First-principles data

[r²SCAN+rVV10] Mg and Hf co-doped wurtzite Al0.75Sc0.25N (2.08% and 2.08% of cation sites, respectively), no applied stress, one SQS realization with cell contents Al34Sc12HfMgN48: longitudinal sound speed along c at open circuit = 9.02 km/s
[r²SCAN] wurtzite GaN with B on 4.17% of the cation sites, (0001) film at +2% biaxial strain, one quasi-random Ga46B2N48 cell (remark: not checked against measurements): longitudinal sound speed along c at open circuit = 8.01 km/s